| Crystal | Symmetry | Case | Functional | Remark | Isotropic ²⁷Al hyperfine coupling a [MHz] | Axial ²⁷Al hyperfine coupling b (A∥ = a + 2b) [MHz] |
|---|---|---|---|---|---|---|
| theta-Al2O3 | C2/m | point defect Si_Al, charge 0, spin 1/2, on the Al site with 4 O at a mean 1.77 Å, about C1 symmetry, nucleus: Al with 6 O at 1.86 to 2.00 Å, 3.29 Å from the atom with the most spin | r2SCAN on HSE06 geometries | this charge is never the stable one; the isotropic part lacks core polarization | 50.5 | 2.20 |
| w-AlN | - | Li_Al–Li_Al complex, charge -1, spin 1/2, about C1 symmetry, nucleus: Al with 4 N at 1.85 to 1.95 Å, 1.95 Å from the atom with the most spin | r2SCAN on HSE06 geometries | the ground state is unsure; the isotropic part lacks core polarization | -10.6 | 1.78 |
| wurtzite GaN | P6_3mc | Zn_Ga–Al_Ga complex, charge 0, spin 1/2, about C1 symmetry, nucleus: Al with 4 N at 1.86 to 1.91 Å, part of the defect, 3.83 Å from the atom with the most spin | PBEsol on HSE06 geometries | the isotropic part lacks core polarization | -2.28 | 0.12 |
| monoclinic HfO2 | - | Si_Hf–Al_Hf complex, charge 0, spin 1/2, about C1 symmetry, nucleus: Al with 6 O at 1.86 to 2.01 Å, part of the defect, 4.95 Å from the atom with the most spin | r2SCAN on HSE06 geometries | a lower, rearranged state exists; the isotropic part lacks core polarization | 0.23 | 0.31 |
| hafnon (HfSiO4) | - | Ti_Hf–Al_Si complex, charge 0, spin 1/2, about Cs symmetry, nucleus: Al with 4 O at 1.70 to 1.83 Å, part of the defect, 1.83 Å from the atom with the most spin | DD-PBE0 on HSE06 geometries | the isotropic part lacks core polarization | -21.1 | 1.46 |
| ordered Hf0.5Zr0.5O2 | Pc | F_O–Al_Zr complex, polar orthorhombic phase, Hf and Zr in alternate (001) planes, charge +1, spin 1/2, on the O site with 2 Hf and 1 Zr at a mean 2.11 Å, about C1 symmetry, nucleus: Al with 5 O at 1.87 to 1.97 Å, part of the defect, 1.89 Å from the atom with the most spin | DD-PBE0 on HSE06 geometries | a lower, rearranged state exists; the isotropic part lacks core polarization | -32.6 | 0.83 |
| beta-Ga2O3 | C2/m | Al on Ga's site next to Mg on Ga's site, charge 0, spin 1/2, on the Ga site with 6 O at a mean 2.00 Å and the Ga site with 6 O at a mean 2.00 Å, about C1 symmetry, nucleus: Al with 6 O at 1.88 to 2.00 Å, part of the defect, 2.0 Å from the atom with the most spin | DD-PBE0 on HSE06 geometries | the isotropic part lacks core polarization | -15.8 | 1.08 |